Calculated properties

trigonal Bi2 Ge2 Se5 (space group P-3m1, no. 164), holes by HSE06 + spin-orbit coupling → Seebeck coefficient at 600 K (doping 1e+18 per cm³) 416 μV/K, Seebeck coefficient at 600 K (doping 1e+19 per cm³) 419 μV/K, Seebeck coefficient at 600 K (doping 1e+20 per cm³) 242 μV/K, Seebeck coefficient at 600 K (doping 1e+21 per cm³) 99 μV/K
hexagonal Cr1 Mg1 N2 (space group P6_3/mmc, no. 194), calculated at 300 K by r²SCAN → lattice thermal conductivity (a) 60 W/(m K), lattice thermal conductivity (b) 60 W/(m K), lattice thermal conductivity (c) 40 W/(m K)
Sc2InS (space group R3m) by r²SCAN → plasma energy 3.5 eV, root mean square Fermi speed 0.46 ×10⁶ m/s, states of both spins at Fermi level 0.46 per eV per atom, electron phonon coupling lambda 0.31, transport electron phonon coupling 0.37, phonon energy below which half of the transport coupling lies 9.2 meV
monoclinic Ag1 F1 Mo1 O3 (space group P2_1/m, no. 11) by r²SCAN → energy of formation -1.8 eV/atom
monoclinic O20 Sn9 Ti1 (space group C2/m, no. 12), electrons by HSE06 + spin-orbit coupling → Seebeck coefficient at 600 K (doping 1e+18 per cm³) -416 μV/K, Seebeck coefficient at 600 K (doping 1e+19 per cm³) -224 μV/K, Seebeck coefficient at 600 K (doping 1e+20 per cm³) -83 μV/K
ZrAsO4 (space group Cm), at 600 K by r²SCAN → median free path (heat carriers) 9.9 nm, median speed (heat carriers) 2.8 km/s, median lifetime (heat carriers) 3.2 ps
orthorhombic Dy1 Ga1 O3 (space group Pnma, no. 62), calculated at 300 K by r²SCAN → lattice thermal conductivity within one 100 nm grain (a) 4.3 W/(m K), lattice thermal conductivity within one 100 nm grain (b) 4.8 W/(m K), lattice thermal conductivity within one 100 nm grain (c) 4.4 W/(m K)
La2ZnTi2O8 (space group P-4m2), holes by r²SCAN + spin-orbit coupling → highest power factor over relaxation time (300 K) 12 ×10¹⁰ W/(m K² s), highest power factor over relaxation time (600 K) 31 ×10¹⁰ W/(m K² s), highest power factor over relaxation time (900 K) 46 ×10¹⁰ W/(m K² s)
orthorhombic Cu1 O6 Pt2 Rh1 (space group Cmmm, no. 65) by r²SCAN (remark: may be too low, without LO-TO splitting) → highest phonon frequency 761 cm-1
orthorhombic Cd1 O4 U1 (space group Cmmm, no. 65), electrons by HSE06 + spin-orbit coupling → Seebeck coefficient at 900 K (doping 1e+18 per cm³) -858 μV/K, Seebeck coefficient at 900 K (doping 1e+19 per cm³) -660 μV/K, Seebeck coefficient at 900 K (doping 1e+20 per cm³) -461 μV/K, Seebeck coefficient at 900 K (doping 1e+21 per cm³) -260 μV/K
hexagonal In1 Mn1 O3 (space group P6_3cm, no. 185) by r²SCAN+U and HSE06 → largest longitudinal e 0.57 C/m², largest longitudinal d 2.9 pC/N, largest shear d 3.5 pC/N, size of hydrostatic d 0.3 pC/N, largest longitudinal g 18.7 mV m/N, largest thickness coupling k2 0.7 %
monoclinic Mg1 O6 Si2 V1 (space group C2/c, no. 15) by r²SCAN+U → highest phonon frequency 1154 cm-1, highest longitudinal phonon frequency at gamma 1139 cm-1, mean phonon frequency 488 cm-1, Debye temperature of the mean phonon frequency 935 K, widest phonon gap 136 cm-1, zero point energy 90.7 meV/atom